Simulation summary

r²SCAN+U+rVV10 run on Ag7V2O2Br9 (Immm) finished: density = 6.12 g/cm³, energy above competing phases = 64 meV/atom, states at Fermi level = 0.22 per eV per atom
r²SCAN run on K2Ag2F5 (Pmn21) finished: density = 4.03 g/cm³, energy above competing phases = 56 meV/atom, cohesive energy = 3.31 eV/atom, states at Fermi level = 0.23 per eV per atom
r²SCAN run on Pt4SbSe3 (P-42m) finished: density = 10.39 g/cm³, cohesive energy = 4.32 eV/atom, states at Fermi level = 0.743 per eV per atom
r²SCAN+U+rVV10 run on Mn4F11 (P1) finished: density = 3.60 g/cm³, energy above competing phases = 69 meV/atom
r²SCAN+rVV10 run on Ca2Be(BO3)2 (C2) finished: density = 2.67 g/cm³, energy above competing phases = 78 meV/atom, cohesive energy = 6.47 eV/atom
r²SCAN run on EuBeSbO5 (C2/c) finished: density = 6.48 g/cm³, cohesive energy = 5.27 eV/atom
r²SCAN run on Tl2HfCl6 (Fm-3m) finished: density = 5.24 g/cm³, energy above competing phases = -91 meV/atom, cohesive energy = 3.82 eV/atom [observed: density = 5.25 g/cm³]
r²SCAN run on RbNa(NO3)2 (Cm) finished: density = 2.69 g/cm³, energy above competing phases = 28 meV/atom
r²SCAN run on CaAl2S4 (I-4) finished: density = 2.28 g/cm³, energy above competing phases = 49 meV/atom, cohesive energy = 4.60 eV/atom
vdW-DF3-opt2 run on LuIrS (F-43m) finished: density = 11.41 g/cm³, energy above competing phases = 808 meV/atom, states at Fermi level = 0.12 per eV per atom
GGA-PBE run on Na2Li2Ba (I4/mmm) finished: density = 1.76 g/cm³, energy above competing phases = 55 meV/atom, cohesive energy = 1.41 eV/atom, states at Fermi level = 0.77 per eV per atom
r²SCAN run on ScPt2Sn2 (P-3m1) finished: density = 10.68 g/cm³, energy above competing phases = 124 meV/atom, cohesive energy = 5.17 eV/atom, states at Fermi level = 0.56 per eV per atom
r²SCAN+rVV10 run on CaIrNbO6 (P21) finished: density = 6.27 g/cm³, energy above competing phases = 87 meV/atom, cohesive energy = 5.97 eV/atom, states at Fermi level = 0.26 per eV per atom
r²SCAN run on Cs2HgPtF6 (Fm-3m) finished: density = 5.93 g/cm³, energy above competing phases = 87 meV/atom, cohesive energy = 3.38 eV/atom
r²SCAN+U run on Cu2Co9O11 (I-4m2) finished: density = 5.36 g/cm³, energy above competing phases = 65 meV/atom, states at Fermi level = 0.25 per eV per atom
r²SCAN run on MgPd2Cd (P4/mmm), no spin finished: density = 8.92 g/cm³, cohesive energy = 3.34 eV/atom, states at Fermi level = 0.24 per eV per atom